compound & symmetry & system & theory & remark & result & experiment \\
\hline
LuBi$_{3}$O$_{6}$ & R$\bar{3}$, no. 148 & - & hybrid DFT (HSE06) & - & formation energy -1.69 eV per atom & - \\
CdSn$_{2}$As$_{2}$ (103) surface & I4$_{1}$/amd, no. 141 & - & r²SCAN+rVV10 & - & work function Φ 4.38 eV & - \\
Fe$_{15}$Ni$_{17}$ & R$\bar{3}$m, no. 166 & - & DFT-PBEsol & - & largest atomic magnetic moment 2.53 Bohr magnetons; magnetisation μ$_{0M}$ 1.67 T; unsigned degree of spin polarisation at E$_{F}$ 70 %; ferromagnetic stabilization energy relative to the lowest competing magnetic order 21 meV per magnetic atom & - \\
AgNbO$_{3}$ & Pm$\bar{3}$m, no. 221 & - & DFT (r2SCAN) & - & total magnetic moment per atom 0.00 μB/atom & - \\
MnBr$_{2}$ & P$\bar{3}$m1, no. 164 & - & r²SCAN+U+rVV10 & - & ρ 4.42 g cm⁻³; energy above the lowest-energy combination of other phases -331 meV atom⁻¹ & density 4.385 g/cm³ (298 K, specific gravity 25/4 C) \\
ReMnGe$_{2}$ & P2$_{1}$, no. 4 & - & DFT (r2SCAN) & - & formation energy 0.01 eV per atom & - \\
CoSi & P2$_{1}$/c, no. 14 & - & DFT (r2SCAN) & - & V/N 10.6 A^3/atom & - \\
Ba$_{3}$V$_{4}$Ag$_{3}$ & C2/m, no. 12 & - & DFT (r2SCAN) & the magnetic order is undecided & total magnetic moment per atom 0.35 μB/atom & - \\
SrCaTiO$_{4}$ & P4/nmm, no. 129 & - & hybrid DFT (HSE06) & - & calculated bandgap 3.48 eV & - \\
PtCd & P2$_{1}$3, no. 198 & - & r²SCAN+rVV10 & the crystal is unstable & energy required to release solid cadmium 0.27 eV per Cd atom & - \\
Sn$_{2}$VO$_{4}$F & P2$_{1}$/c, no. 14 & - & r²SCAN+rVV10 & - & ρ 5.79 g cm⁻³; energy above the lowest-energy combination of other phases 31 meV atom⁻¹; cohesion energy 5.22 eV per atom; DOS at the Fermi level 0.08 per eV per atom & - \\
CuGaGe$_{2}$P$_{4}$ & P$\bar{4}$2c, no. 112 & without spin polarization & r²SCAN+rVV10 & - & formation energy -0.24 eV per atom & - \\
Nb$_{6}$Mn$_{6}$BeSi$_{4}$B & P$\bar{6}$2m, no. 189 & - & DFT (r2SCAN) & - & ρ 6.84 g cm⁻³; energy above the lowest-energy combination of other phases 36 meV atom⁻¹; cohesion energy 5.32 eV per atom; DOS at the Fermi level 0.54 per eV per atom & - \\
V$_{4}$CrRh & P4/nmm, no. 129 & - & DFT (r2SCAN) & - & ρ 7.56 g cm⁻³; energy above the lowest-energy combination of other phases 43 meV atom⁻¹; cohesion energy 4.81 eV per atom; DOS at the Fermi level 0.49 per eV per atom & - \\
Sb$_{2}$Se$_{2}$S & P$\bar{3}$m1, no. 164 & - & G₀W₀@r²SCAN (with r²SCAN's spin-orbit coupling added) & - & minimum vertical band gap from one-shot GW with spin-orbit coupling 0.30 eV; calculated ΔE$_{g}$ (direct minus fundamental, SOC-corrected G0W0) 0.00 eV & - \\
Ni$_{8}$Be$_{3}$AlSi$_{4}$ (2$\bar{1}$$\bar{1}$3) surface & R3, no. 146 & without spin polarization & DFT (r2SCAN) & - & surface formation energy 2.20 J/m2 & - \\